First-principles data

When an O vacancy near the interface of nitrided SiO2 on 4H-SiC(11-20) (d = 2.0 Å from interface 1 into a-SiO2, local coordination 2 × Si) is calculated with TASK (remark: one site in one model; shallow levels aren't counted), the stable charge state q for all Fermi levels in the 4H-SiC gap is 0.00 e.
We ran HSE06 on r2SCAN geometries on a Zn atom (bonded to 4 O; to 5 O without the defect; 2.90 Å from the defect) at interstitial H (charge -1; as H on metal; nearest metals Zn at 1.6 Å, Ga at 1.8 Å, Zn at 2.9 Å, Ga at 3.0 Å and Ga at 3.3 Å) in amorphous In-Ga-Zn-O (In:Ga:Zn = 1:1:2) (remark: such values missed their lab check; a learned potential made the glass; usually not the lowest form at this charge; includes a lasting rearrangement of the glass) and found that its ⁶⁷Zn quadrupole coupling constant (C_Q) is -24.4 MHz.
We ran r2SCAN on HSE06 geometries on Os on Si's site in 4H-SiC (space group P63mc) (4H polytype, charge -1, spin 1/2, on the hexagonal site of Si, about Cs symmetry, nucleus: Si with 4 C at 1.87 to 1.90 Å, 3.09 Å from the atom with the most spin) (remark: the isotropic part lacks core polarization) and found that its Fermi-contact hyperfine coupling a for silicon-29 is -25.9 MHz and its ²⁹Si dipolar hyperfine coupling T (A∥ = a_iso + 2T) is -1.58 MHz.
When a Mo_i center in ZB GaAs (most favourable atomic arrangement for each defect charge) is calculated with r²SCAN, the trap level Et − Ev (+2/+1) is 0.17 eV, the linear pressure coefficient of ε(+2/+1) − E_VBM is -23 meV/GPa and the pressure derivative of the (+2/+1) level depth below the conduction-band minimum is 133 meV/GPa.
When the gas-phase dissociative ionization e⁻ + SnMe3(O2CH) → SnMe2(O2CH) + CH3⁺ + 2 e⁻ is calculated with CCSD(T)//ωB97X-D3(BJ) (remark: not checked against measurements), the thermochemical threshold Eth(0 K) is 12.83 eV.
When the reaction O-Cu(hfac)* + N2H4 → O-Cu(NHNH2)* + Hhfac (co-reactant's ligand exchange; following O-H* + Cu(hfac)2 → O-Cu(hfac)* + Hhfac; the grafted Cu is bonded to one O of the surface) on hydroxylated α-cristobalite SiO2(101) with 4.9 single silanols per nm² (surface cell area 1.63 nm²) is calculated with r2SCAN+rVV10 (remark: this method missed its lab check on barriers), the activation energy from the adsorbed state is 1.65 eV, the ETS − E(separated reactants) is 0.01 eV, the ΔE‡_rev (adsorbed products) is 0.08 eV and the Ea,overall incl. desorption (largest energy increase from any state to a later one) is 2.01 eV.
We ran HSE on Sb on Sn's site next to Zn on Sn's site in rutile SnO2 (space group P42/mnm) (charge 0, spin 1/2, about Cs symmetry, nucleus: O with 2 Sn at 2.13 to 2.16 Å and 1 Zn at 2.27 Å, with the most spin) and found that its ¹⁷O A-tensor eigenvalue of smallest magnitude is 81.0 MHz, its ¹⁷O HFC principal value Aii (second largest in magnitude) is 83.3 MHz, its ¹⁷O A-tensor eigenvalue of largest magnitude is -318 MHz and its core-polarization contribution to the ¹⁷O isotropic hyperfine coupling constant is 115 MHz.
We ran transition-state theory on r2SCAN+rVV10 on an isolated Ag atom on a MoS2 monolayer under 3% in-plane biaxial tensile strain (remark: this method missed its lab check on barriers; only a scale, as the barrier is under 3 kT) and found that its hop frequency per pathway in the easiest direction at 25 °C is 9.6e+10 s⁻¹, its hop frequency per pathway in the easiest direction at 100 °C is 1.6e+11 s⁻¹, its hop frequency per pathway in the easiest direction at 250 °C is 3e+11 s⁻¹ and its hop frequency per pathway in the easiest direction at 400 °C is 4.3e+11 s⁻¹.
We ran r2SCAN+rVV10 on a surface O atom (bonded to H and Hf, and to Hf of the adsorbate; 0.2 Å above the adsorbate-free surface's top heavy atom) beside intact adsorbed Hf(OtBu)4 on hydroxylated monoclinic HfO2 (-111) facet with 2.3 terminal OH and 2.3 μ-OH groups per nm² (0.57 nm⁻² coverage) and found that its O-H bond distance is 0.96 Å, its O-Hf bond distance is 2.10 Å and its length of the O-Hf bond to the adsorbed species is 2.30 Å.
We ran ωB97M-V/SMD//B3LYP-D4 on Si–H bond cleavage in SiH3-H by NH2O⁻ in aqueous solution (3 additional explicit water molecules, 1 M etchant, associative mechanism) (remark: this method missed its lab check) and found that its free energy of activation ΔG_act (25 °C, max. rise from reactants or any prior minimum) is 68.2 kJ mol⁻¹, its log10 of the pseudo-first-order Eyring rate constant per bond in s⁻¹ at 25 °C and 1 mol/L etchant is 0.9 and its log k2 (Eyring, per bond, k2 in M⁻¹ s⁻¹, 25 °C, infinite dilution) is 0.9.
We ran CCSD(T) with a fixed core hole on r2SCAN+rVV10 geometries on a C atom (bonded to H and 2 C; one of 2 alike) of gaseous 1,3-butadiene (isolated molecule) and found that its C 1s binding energy shift relative to C bonded to 4 H in gas-phase CH4 is 0.00 eV.
We ran r2SCAN with semicore states on an O atom (bonded to 1 In, 2 Ga and 1 Zn at 1.81 to 2.42 Å) in amorphous In-Ga-Zn-O (In:Ga:Zn = 1:4:1) (quenched structure 6, no defects) (remark: such values missed their lab check; a learned potential made the glass) and found that its ¹⁷O quadrupolar coupling constant C_Q is 4.10 MHz.
When an O atom (neighbours Zn at 1.90 Å (which has 4 O), Zn at 1.95 Å (4 O), Zn at 1.99 Å (4 O), In at 2.25 Å (5 O); 2.86 Å from the defect) at interstitial H (charge -1; as H on metal; nearest metals In at 1.8 Å, In at 2.7 Å, Zn at 2.9 Å, In at 2.9 Å and Zn at 3.5 Å) in amorphous In-Zn oxide (In:Zn = 1:1) is calculated with HSE06 on r2SCAN geometries (remark: such values missed their lab check; a learned potential made the glass; the structure isn't a minimum in HSE06; usually not the lowest form at this charge), the ¹⁷O quadrupolar coupling constant C_Q is -2.54 MHz and the electric-field-gradient (EFG) asymmetry η is 0.66.
We ran r2SCAN+rVV10 on one Ta atom adsorbed on F-covered TiN(111) (1 ML F at the positions of the next N plane) (with any surface reaction taken into account) (remark: this method missed its lab check; it reacts with the surface, and a lower structure may well be missing; an idealized termination) and found that its single-atom adsorption strength relative to the gas-phase atom (higher = more strongly bound) is 4.07 eV.
When gaseous Fe(C2Me2)(CO)4 (name: (2-butyne)tetracarbonyliron) is calculated with PBE0-D3(BJ)//ωB97X-D3(BJ) (remark: not checked against measurements), the VDE (anion optimizes to a loose complex of fragments) is 2.88 eV.
When the Au_Si–Na_i pair in c-Si (charge -1, spin 1/2, about C1 symmetry, nucleus: Si with 3 Si at 2.32 to 2.40 Å, 1 Au at 2.46 Å and 1 Na at 2.76 Å, 3.85 Å from the atom with the most spin) is calculated with DD-PBE0 on HSE06 geometries (remark: rough, as it's sensitive to the k-mesh; the isotropic part lacks core polarization), the Fermi-contact hyperfine coupling a for silicon-29 is -30.5 MHz and the ²⁹Si dipolar hyperfine coupling T (A∥ = a_iso + 2T) is -7.83 MHz.